Calculated properties

Calculations on an O atom (bonded to 3 Ga; 3.58 Å from the defect) at an O vacancy (charge 0; the missing O was bonded to 3 Ga; nearest metals Ga at 1.5 Å, Ga at 1.7 Å, Ga at 1.9 Å, Ga at 3.6 Å and Ga at 3.6 Å) in amorphous ternary oxide containing indium and gallium in a mole ratio of 1 to 5 with HSE06 on r²SCAN geometries (remark: such values missed their lab check; a learned potential made the glass) yield a nuclear quadrupole coupling constant C_Q of ¹⁷O of 6.37 MHz.
With r²SCAN, we obtain for an O atom (bonded to 1 Ga and 2 Zn; to 1 Ga and 3 Zn without the defect; 3.00 Å from the defect) at an O vacancy with one H 2.5 Å away (charge -1; as H on metal; the missing O was bonded to 2 Ga and 2 Zn; the metals nearest to the vacant site are Zn at 1.6 Å, Ga at 2.1 Å, Ga at 2.2 Å, Zn at 2.4 Å and Ga at 3.6 Å) in amorphous Ga-Zn oxide (Ga:Zn = 2:1) (remark: such values missed their lab check; a learned potential made the glass; metals trap two of the electrons) a nuclear quadrupole coupling constant C_Q of ¹⁷O of 4.28 MHz and an asymmetry parameter η of the electric field gradient tensor of 0.69.
Calculations on an O atom (bonded to 4 In; to 3 In without the defect; 3.19 Å from the defect) at an O vacancy holding two H (charge 0; as two H on metals; the missing O was bonded to 3 In; nearest metals In at 1.8 Å, In at 2.3 Å, In at 2.4 Å, In at 3.1 Å and In at 3.3 Å) in amorphous ternary oxide containing indium and zinc in a mole ratio of 5 to 1 with LAK on r²SCAN geometries (remark: such values missed their lab check; a learned potential made the glass) yield a nuclear quadrupole coupling constant C_Q of ¹⁷O of 2.41 MHz.
Calculations on an O atom (bonded to 4 In at 2.19 to 2.34 Å) in amorphous ternary oxide containing indium and gallium in a mole ratio of 3 to 1 (quenched structure 5, no defects) with HSE06 on r²SCAN geometries (remark: such values missed their lab check; a learned potential made the glass) yield a nuclear quadrupole coupling constant C_Q of ¹⁷O of 3.64 MHz.